BBrClI (space group P2_1/m) | HSE06+D3 | calculated VBM–CBM gap: 4.54 eV